Computed values

UNi4In in F-43m, Cd replacing In, sublattice concentration 1/4 | OFR2 (remark: doubtful) | near-Fermi-level density of states (DOS, window half-width ≈ 0.4 eV) 1.341 states/eV per atom | electron spin polarization in an energy window around EF 25.52 % | total magnetic moment per cell 3.709 Bohr magnetons
TiPt6Sn in P4/mmm | r²SCAN+D3(BJ)+SOC | near-Fermi-level density of states (DOS, window half-width ≈ 0.4 eV) 0.399 states/eV per atom
NbIrCo4 in F-43m | PBEsol | near-Fermi-level density of states (DOS, window half-width ≈ 0.4 eV) 1.350 states/eV per atom | electron spin polarization in an energy window around EF -47.00 % | maximum site-projected spin moment 1.365 Bohr magnetons
MnCo2Sn in Fm-3m | AM05 | near-Fermi-level density of states (DOS, window half-width ≈ 0.4 eV) 0.478 states/eV per atom | electron spin polarization in an energy window around EF 37.85 % | maximum site-projected spin moment 3.131 Bohr magnetons; vs experimental value: ordered moment = 3.6 μB (L2_1, for Mn)